r2SCAN+rVV10 predicts that N in place of O at the 180° domain wall on (010) in polar orthorhombic (Pca21) HfO2 (with the tetragonal pattern reversed and the polar layers in register, which is locally Pbca, at -2% biaxial strain across the polar axis, charge -1, defect at (0.25, 0.75, 0.25) of the non-polar parent's cell, 3-fold O site, one defect per 52 Å² of wall) has a shortest N bond length at the most stable site at the domain wall of 1.98 Å, a Bader charge on N at the lowest-energy domain-wall site of -1.70 e, a shortest bond length of N in the energetically favoured domain of 1.97 Å and a Q_B(N), lower-energy domain of -1.70 e.